Crystal & Symmetry & System & Theory & Remark & Result \\
\hline
NiZnGeO$_{4}$ & Imma & - & r2SCAN+U & - & heat of formation -1.7 eV per atom \\
Ta$_{2}$In$_{2}$O$_{5}$ & Cmcm & - & r²SCAN & - & total magnetic moment per atom 0.0 μB/atom \\
TlAuS2 & P2/c & no spin & r²SCAN & - & heat of formation -0.2 eV per atom \\
Li3MoO4(OH) & P-1 & - & HSE06 & - & computed minimum vertical gap between the valence and conduction bands 4.55 eV; computed band gap with SOC 4.52 eV \\
BaTl$_{2}$GeTe$_{4}$ & I-42m & (110) surface & r²SCAN & may be polar & E$_{surf}$ 0.3 J/m^2 \\
WZnO$_{3}$ & C2/c & - & r2SCAN+U & - & energy gain ΔE of the lowest spin order identified, collinear or noncollinear, vs. the candidate's own order 0.0 meV per magnetic atom; energy gain of noncollinear order at fixed geometry 0.0 meV per magnetic atom; E(lowest collinear) − E(noncollinear) 0.0 meV per magnetic atom; energy gain of noncoplanar order over the lowest coplanar or collinear state 0.0 meV per magnetic atom; ΔE = E(FM) − E(lowest order, noncollinear included) 9 meV per magnetic atom; magnetization allowing for noncollinear spins 0.00 T \\
Ni7Fe22O40 & P2 & - & r2SCAN+U & - & energy relative to competing phases 23 meV per atom \\
Ni4GaAl2 & I4/mmm & - & r²SCAN & - & heat of formation -0.5 eV per atom \\
Rh$_{2}$Fe$_{3}$ & R-3m & - & r²SCAN & - & G-modulus 93 GPa; elastic modulus 241 GPa \\
Y2Cu2S3 & R-3m & - & r²SCAN & - & heat of formation -1.4 eV per atom \\
BiLaOS$_{2}$ & P4/nmm & (001) surface & r2SCAN+rVV10 & - & E$_{vac}$ − E$_{VBM}$ 5.3 eV \\
SnCa$_{3}$ & Pnma & - & the RPA on formation and cohesion (on r2SCAN's orbitals) & - & E$_{coh}$ (RPA) 2.47 eV per atom \\
FeThSi$_{3}$ & I4mm & double counting: fixed, bands: pbesol, kelvin: 600 & PBEsol+DMFT at 600 K with a fixed double counting, paramagnetic & - & DMFT-calculated electronic gap of the paramagnet 0.0 eV; DMFT mass enhancement 1.14; linear specific-heat coefficient γ (DMFT, per f.u.) 5.8 mJ/(mol K²); long-time μ$_{loc}$ (DMFT) 0.13 Bohr magnetons; maximum instantaneous local moment along a single axis (DMFT) 1.65 Bohr magnetons \\
IrGdO$_{3}$ & I4/mmm & - & r²SCAN & - & heat of formation -2.1 eV per atom \\
pyrochlore Mo$_{2}$La$_{2}$O$_{7}$ & - & - & r²SCAN & - & heat of formation -2.9 eV per atom \\
Mn$_{3}$Sc$_{2}$Si & C2 & - & r²SCAN & - & G-modulus 66 GPa; elastic modulus 153 GPa \\